First-principles data

With DFT-HSE06, we obtain for Sr4ZrTi3O12 (I4mm) a theoretical VBM–CBM gap of 3.69 eV.
With DFT-r2SCAN, we obtain for NbCuGe (P4/nmm) a modulus of rigidity (G) of 83 GPa and a Young's modulus (Y) of 215 GPa.
Calculations on As4K2SiZn3 (C222) with HSE06 with spin-orbit coupling where it matters, at 300 K yield an electron density-of-states effective mass (HSE06) of 0.34 m0.
Calculations on CaCsInO3 (Cmcm) with DFT-r2SCAN yield a magnetization M of 0.00 μ_B/atom.